ZnMgC2N4 (I212121)
functional: DFT (r2SCAN)
mixing energy relative to ZnCN2 and MgCN2 in the I-42d structure: 0.990 meV/atom

Ni2BaGe (R-3m), (11-20) surface, 8.2 Å slab
functional: DFT (r2SCAN)
electron work function: 2.85 eV